DFT results

| Formula | Symmetry | System | Functional | Remark | Result |
|---|---|---|---|---|---|
| MoCoRh5In | Pmmm | - | PBEsol | - | lowest optical phonon at the zone centre (negative if imaginary) 121.2 cm⁻¹ |
| InGa2P3 | C2221 | - | AM05 | doubtful: it includes the strain energy of another functional's geometry | formation energy -0.32 eV/atom |
| Y3AsBi2 | P-3m1 | with the lattice vectors of Y3PBi2 | r²SCAN | without LO-TO splitting | highest zone-center phonon 192 cm-1 |
| Au2P2Se3S | P1 | - | r2SCAN+D3(BJ) | - | lattice constant a 5.674 Å; lattice constant b 5.674 Å; lattice constant c 6.264 Å; density 6.505 g/cm³; mean distance to the nearest neighbour 2.195 Å |